Simulation summary

The reaction Ru(tmm)(CO)3 → Ru(tmm)(CO)3* (between the inhibitors; Ru(tmm)(CO)3 = tricarbonyl(trimethylenemethane)ruthenium) at a full inhibitor layer of trimethylamine (bound by NMe3 → C3H8N* + ½ H2; 3.2 per nm²), less one molecule per cell, on pristine Ru(0001) (1.57 nm² surface unit cell, gas-phase pressure of 10 Pa) was studied in transition-state theory on rev-vdW-DF2//r²SCAN+rVV10 (remark: not checked against measurements; from a constrained structure, not a true saddle; the top may be a constrained point on the way into the layer; with estimated vibrations), where its log10 of the forward rate constant from the adsorbed state (s⁻¹) at 250 °C equals 9.5.
Cu_i in tantalum hemicarbide (Ta2C) (space group P-3m1, trigonal) was studied in r2SCAN meta-GGA, where its partial charge on copper from Bader analysis equals -1.44 e, its μ(Cu) equals 0.0 Bohr magnetons, its defect relaxation volume equals 15.1 Å³, its minimum Cu-Ta distance equals 2.34 Å and its minimum Cu-C distance equals 2.52 Å.
The reaction Ru(tmm)(CO)3 → Ru(tmm)(CO)2* + CO (Ru(tmm)(CO)3 = tricarbonyl(trimethylenemethane)ruthenium) at a full inhibitor layer of (dimethylamino)trimethylsilane (bound by SiMe3(NMe2) + H* → SiC3H9* + C2H7N; 3.4 per nm²), less one molecule per cell, on amorphous TiO2 with 4.1 OH per nm² (1.46 nm² cell, gas at 10 Pa) was studied in transition-state theory on HSE06-D3(BJ)//r²SCAN+rVV10 (remark: not checked against measurements; one patch of a glass that a learned potential made; with estimated vibrations), where its log10 of the forward rate constant from the adsorbed state (s⁻¹) at 250 °C equals -4.9.
an extra Cu atom in organosilicate glass (SiCOH) with two methyl groups to three Si (charge +1, mean over cells) was studied in r2SCAN meta-GGA (remark: the glass is a bond-switching model), where its Bader charge of Cu in the initial state of the migration equals 0.73 e, its M_tot (initial state of migration) equals 0 Bohr magnetons, its distance between Cu and the closest neighboring atom in the initial configuration for migration equals 1.92 Å and its strain energy of the glass in the initial state of migration equals 0.56 eV.
Within optB88-vdW//r²SCAN+rVV10, the reaction O-[C2H6ClSi]* + Hf(NMe2)4 → O-Hf(NMe2)3* + [C2H6ClSi]NMe2 (Hf(NMe2)4 = tetrakis(dimethylamido)hafnium) at a full inhibitor layer of dichlorodimethylsilane (bound by SiMe2Cl2 + H* → SiC2H6Cl* + HCl; 2.8 per nm²), less one molecule per cell, on amorphous SiO2 film surface with an areal OH density of 4.1/nm² (simulation cell cross-section 1.45 nm²) (remark: not checked against measurements; from a constrained structure, not a true saddle; one patch of a glass that a learned potential made; the slab has a lower form; the true top may be higher) is found to have an apparent activation energy relative to the separated reactants of -0.21 eV and a reaction barrier from the adsorbed state of 0.89 eV.
gaseous C4HF4 (SMILES FC1(F)[C]=CC1(F)F) was studied in ωB97M-V//ωB97X-D3(BJ) (remark: not checked against measurements), where its adiabatic ionization energy (AIE) including structural rearrangement of the cation equals 7.55 eV.
Within B3LYP-D4/C-PCM, the first transition state in the aqueous oxidation of the Si-Sn bond of SiH3-SnH3 (a cluster model of SiGeSn) by HO2⁻ (3 further explicit waters, etchant at 1 mol/L, multistep oxidation; at this point: Si-O forms) is found to have a Si-Sn bond distance (bond to the leaving group) of 2.567 Å, a magnitude of the imaginary wavenumber of 78 cm-1, an incipient Si–O bond length of 2.370 Å and a bond angle between the attacking and departing groups of 80 deg.
hexagonal YPdAl (r2SCAN-relaxed structure) was studied in r²SCAN+SOC, where its ρ₀λ product along a (constant mean free path approximation) equals 19.6 ×10⁻¹⁶ Ω m², its product of bulk resistivity and electron mean free path for current along c, with constant mean free path equals 8.11 ×10⁻¹⁶ Ω m² and its resistivity × mean free path (constant MFP, based on direction-averaged conductivity) equals 13.3 ×10⁻¹⁶ Ω m².
Within a collision-limit estimate on PBE0-D3(BJ), the gas-phase reaction YCp2(SiH3) → YCp2 + SiH3 (remark: not checked against measurements) is found to have a common logarithm of an upper bound on the high-pressure-limit rate constant in s⁻¹ at 200 °C of -12.4, a common logarithm of an upper bound on the high-pressure-limit rate constant in s⁻¹ at 300 °C of -7.2 and a common logarithm of an upper bound on the high-pressure-limit rate constant in s⁻¹ at 400 °C of -3.5.
Within r²SCAN on HSE06 geometries, the O_i–Al_Zn complex in IGZO (InGaZnO4) (space group P2/m, monoclinic) (Ga and Zn ordered in rows, charge 0, spin 1/2, about C1 symmetry, nucleus: O with 2 Ga at 1.83 to 1.88 Å and 2 Zn at 2.05 to 2.25 Å, 2.49 Å from the atom with the most spin) (remark: this charge is never the stable one; in a test radical the isotropic part was over 25% off the all-electron value) is found to have a ¹⁷O isotropic hyperfine coupling constant of -21.1 MHz and an electron–nuclear dipolar coupling constant T for ¹⁷O (A∥ = A_iso + 2T) of -5.10 MHz.
Within CCSD(T)//ωB97X-D3(BJ), the polar dissociation of an isolated SiHBrI2 molecule to SiBrI2⁺ and H⁻ by electron impact (remark: not checked against measurements) is found to have a thermochemical reaction threshold ΔE(0 K) of 10.20 eV.
Within r²SCAN+rVV10, a shorted capacitor of polar (Pca21) HfO2 (001) between LaO-ended LaNiO3(001) electrodes (8 cation planes thick, cubic perovskite LaNiO3 strained to fit the film, abrupt single-domain model, polarization counted from cubic fluorite, planes counted from the interface that the polarization points away from) (remark: not checked against measurements; the electrode is strained by up to 6.6%; an electrode reconstructed) is found to have a local cation–anion polar displacement normal to the interface at cation plane 2 of 0.28 Å, a local cation–anion polar displacement normal to the interface at cation plane 3 of 0.28 Å, a local cation–anion polar displacement normal to the interface at cation plane 4 of 0.28 Å, a local cation–anion polar displacement normal to the interface at cation plane 5 of 0.28 Å, a local cation–anion polar displacement normal to the interface at cation plane 6 of 0.28 Å and a local cation–anion polar displacement normal to the interface at cation plane 7 of 0.27 Å.
Within r2SCAN meta-GGA, the O_i–Hf_In complex in cubic indium(III) oxide (charge +1, C1 symmetry, local vibrational mode: the 2nd highest of 2, an asymmetric Hf-O-In stretch) (remark: its lab check passed, but had no case like this; may lie within the host's longitudinal optical band) is found to have a harmonic frequency of 663 cm-1, a harmonic vibrational frequency with ¹⁸O substituted for ¹⁶O at the defect O atom of 651 cm-1 and a harmonic vibrational wavenumber after ¹⁶O → ¹⁸O isotopic substitution of one O atom near the defect of 657 cm-1.
Within RPBE on r²SCAN+rVV10 geometries, one Zn adatom on unsupported graphene with a double vacancy whose 4 dangling bonds are each capped by one H (remark: the same calculation in r2SCAN+rVV10 missed its lab check) is found to have an Eb at the lowest-energy site, relative to the free atom (positive = bound) of -0.11 eV, a transition-state energy for penetration relative to the free atom of 3.14 eV, a relative energy of the deepest site (zero: adatom on pristine sheet) of 0.01 eV and an energy relative to an adatom on the pristine sheet at the transition state for passing through of 3.04 eV.
a single gas-phase pair of neutral Na and Xe atoms (lowest unrestricted SCF solution located) was studied in scalar-relativistic r²SCAN, where its N↑ − N↓ at 0.7 Å separation equals 1, its N↑ − N↓ at 0.8 Å separation equals 1, its N↑ − N↓ at 0.9 Å separation equals 1, its N↑ − N↓ at 1 Å separation equals 1, its N↑ − N↓ at 1.1 Å separation equals 1 and its N↑ − N↓ at 1.2 Å separation equals 1.
wurtzite AlN with Sc on 8.33% of the cation sites ((0001) film at -3% biaxial strain, one quasi-random Al44Sc4N48 cell, single domain) was studied in DFT (PBEsol) (remark: not checked against measurements), where its piezoelectric strain coefficient d33,f of a clamped thin film, normal to the film plane equals 2.96 pm/V.
gaseous Ru(CO)3(thf)⁻ (doublet, anion of: tricarbonyl(tetrahydrofuran)ruthenium) was studied in ωB97X-D3(BJ), where its ZPE equals 3.879 eV.
Within HSE06 hybrid DFT, As_Ga in corundum-type gallium(III) oxide (neutral charge state) is found to have a minimum principal value of the onsite force-constant tensor Φii of the arsenic atom of 14.2 eV/Å², a middle eigenvalue of the on-site force-constant matrix of As of 15.4 eV/Å² and an on-site IFC of As (stiffest axis) of 15.6 eV/Å².
Within RPBE, the Va_Ta–Ge_Ta complex in theta-tantalum mononitride (at the lowest point of the migration energy curve) (remark: a rival form or path lies close; not checked against measurements) is found to have a lowest principal value of the force dipole tensor (positive when it dilates the crystal) of -11.4 eV, a P2, elastic dipole tensor eigenvalue with P1 ≤ P2 ≤ P3 (positive for expansion) of 0.4 eV and a P1 (elastic dipole principal values ordered P1 ≥ P2 ≥ P3, positive for dilatation of the crystal) of 0.4 eV.
Within PBE0-D3(BJ), gaseous PbEt4 is found to have an electric dipole moment of 0.17 D, an E(HOMO) of -6.67 eV, a computed ΔE_HOMO-LUMO of 6.33 eV, a ZPE of 679.0 kJ mol⁻¹, an entropy at 298 K and standard pressure of 545 J/(mol K) and a harmonic wavenumber of the strongest infrared band of 3026 cm-1.
Within rev-vdW-DF2, Ta(CH3)2(ads) → Ta(CH3)(ads) + CH3(ads) on TaSi2(10-12) with Si termination is found to have a Ta-C bond length in the transition state (breaking bond) of 2.26 Å, a magnitude of the TS imaginary frequency with the slab atoms held fixed of 39 cm-1, a net Bader charge of the adsorbate at the transition state of 0.49 e and a zero-point energy correction to the forward activation energy of 0.00 eV.
Within r²SCAN+rVV10//rev-vdW-DF2, the decomposition of surface-bound RhCl(PF3)2 to surface-bound Rh(PF3)2 and Cl on Rh(111) with 5.1 coadsorbed H atoms per nm² (cell cross-section 1.57 nm^2) (remark: the same calculation in rev-vdW-DF2 missed its lab check on clean surfaces' barriers; it may split as it lands; the slab's lower magnetic state isn't used) is found to have a barrier height from the adsorbed reactant to the transition state of 0.25 eV.
Within optB88-vdW//rev-vdW-DF2, the reaction 5 Al(C2H5)3(g) + TiCl4(g) → TiAl(s) + 4 Al(C2H5)2Cl(g) + 7/2 C2H4(g) + 7/2 C2H6(g) (remark: this method missed its lab check, putting depositions too far uphill) is found to have a reaction energy from total electronic energies of -0.16 eV, a ΔrG at 200 °C, pi = 1 bar for every gas of -3.38 eV, a ΔrG at 300 °C, pi = 1 bar for every gas of -4.03 eV and a ΔrG at 400 °C, pi = 1 bar for every gas of -4.64 eV.
Within LAK, orthorhombic tungsten diphosphide (geometry optimized at the r²SCAN level, axis convention a < c < b) is found to have an areal ballistic conductance for transport normal to the (001) plane of 0.207 ×10¹⁵ S/m², an areal ballistic conductance for transport normal to the (100) plane of 0.189 ×10¹⁵ S/m², an areal ballistic conductance for transport normal to the (010) plane of 0.107 ×10¹⁵ S/m², an areal ballistic conductance for transport normal to the (110) plane of 0.185 ×10¹⁵ S/m², an areal ballistic conductance for transport normal to the (101) plane of 0.189 ×10¹⁵ S/m² and an areal ballistic conductance for transport normal to the (011) plane of 0.201 ×10¹⁵ S/m².
Within transition-state theory on r²SCAN+rVV10, the reaction O-H* + Hf(NMe2)4 → O-Hf(NMe2)3* + HNMe2 (Hf(NMe2)4 = tetrakis(dimethylamido)hafnium) at a full inhibitor layer of trimethoxy(propyl)silane (bound by Si(nPr)(OMe)3 + H* → SiC5H13O2* + CH4O; 2.3 per nm²) on hydroxylated monoclinic ZrO2(-111), with 4.5 bridging OH per nm² (1.33 nm² cell, gas at 10 Pa) (remark: not checked against measurements; from a constrained structure, not a true saddle; the final products' energy is unknown; with estimated vibrations) is found to have a log10(net TOF / s⁻¹) at 150 °C, without competing reactions of -44.7, a log10(net TOF / s⁻¹) at 250 °C, without competing reactions of -37.8 and a log10(net TOF / s⁻¹) at 350 °C, without competing reactions of -33.0.
Within a collision-limit estimate on CCSD(T)//PBE0-D3(BJ), the gas-phase reaction BMe2(iBu) → BMe2 + iBu (remark: not checked against measurements) is found to have a common logarithm of an upper bound on the high-pressure-limit rate constant in s⁻¹ at 200 °C of -26.1, a common logarithm of an upper bound on the high-pressure-limit rate constant in s⁻¹ at 300 °C of -18.0 and a common logarithm of an upper bound on the high-pressure-limit rate constant in s⁻¹ at 400 °C of -12.3.
Within r²SCAN+rVV10, a free-standing (211) slab of antipolar orthorhombic (Pbca) Hf0.5Zr0.5O2 with 5 cation layers (indexed using lattice parameters 10.0, 5.2 and 5.1 Å, alternating planes of hafnium and zirconium, uptake of 4 H2O per 90 Å² cell on each face) (remark: not checked against measurements; sensitive to the arrangement of H) is found to have an interlayer relaxation between cation layers 1 and 2 relative to the bulk (numbered from the surface with the higher vacuum level) of 0.6 %, an interlayer relaxation between cation layers 2 and 3 relative to the bulk (numbered from the surface with the higher vacuum level) of 0.1 %, an interlayer relaxation between cation layers 3 and 4 relative to the bulk (numbered from the surface with the higher vacuum level) of 0.1 % and an interlayer relaxation between cation layers 4 and 5 relative to the bulk (numbered from the surface with the higher vacuum level) of -0.3 %.
the dissociation of adsorbed RuH2(PF3)4 into adsorbed RuH2(PF3)3 and adsorbed PF3 on the Ru/Si-terminated (110) surface of CsCl-type RuSi was studied in harmonic transition-state theory on optB88-vdW//rev-vdW-DF2 (remark: the same calculation in rev-vdW-DF2 missed its lab check on barriers), where its log10(kf/s⁻¹) at 200 °C equals 11.3, its log10(kf/s⁻¹) at 300 °C equals 11.7, its log10(kf/s⁻¹) at 400 °C equals 11.9, its lg(k_rev/s⁻¹) at 300 °C, site-normalised, unit coverages equals -6.9 and its common logarithm of the reaction probability per molecule striking the surface from the gas at 300 °C equals 0.0.
Within r2SCAN meta-GGA, an O atom (bonded to 3 In; 3.59 Å from the defect) at an O vacancy (charge 0; the missing O was bonded to 3 In and 1 Zn; nearest metals Zn at 1.8 Å, In at 1.9 Å, In at 2.1 Å, In at 2.2 Å and In at 3.6 Å) in amorphous In-Ga-Zn oxide (In:Ga:Zn = 2:1:1) (remark: not checked against measurements; a learned potential made the glass; includes a lasting rearrangement of the glass; with the core hole its sign may differ) is found to have an initial-state ΔBE(O 1s) vs. the O mean in the defect-free film of -0.48 eV and an initial-state chemical shift of the O 1s XPS binding energy from the same atom's defect-free value of -0.15 eV.
The reaction Si3H8(g) → Si2H5* + SiH3* (dissociative adsorption) at the two atoms of one dimer (bare Ge and bare Ge) on otherwise H-saturated Si(001)(2×1) (periodic surface cell, 2.36 nm²) was studied in r²SCAN+rVV10, where its zero-point vibrational contribution to the activation energy out of the adsorbed precursor state equals 0.03 eV, its difference in zero-point energy between the transition state and the separated reactants equals 0.04 eV, its zero-point energy correction to the adsorption energy before reaction equals 0.01 eV and its zero-point energy correction to the reaction energy from the separated reactants to the product equals 0.04 eV.
Al 6-atom cluster supported on TiN(111) with a complete NH layer occupying the next layer of N sites (minimum-energy piled-up or vertical arrangement) was studied in r²SCAN+rVV10 (remark: an idealized termination), where its minimum Al-Al interatomic distance in the cluster equals 2.50 Å, its nearest-neighbour distance to surface N equals 1.89 Å, its Hirshfeld-partitioned net spin moment on the supported cluster equals 0.6 Bohr magnetons and its adhesion energy of the cluster to the support, without cluster relaxation energy (positive = attractive) equals 8.45 eV.
the reaction of H2O2 with InCl2(NH2)(H2O) in water to give InCl2(ONH2)(H2O) and H2O (non-ionized species at 1 mol·L⁻¹ in pure water, solvent not modeled explicitly) was studied in r²SCAN-D4/SMD//B3LYP-D4 (remark: checked against only a few measurements), where its ΔG_rxn at 25 °C equals -69.1 kJ mol⁻¹.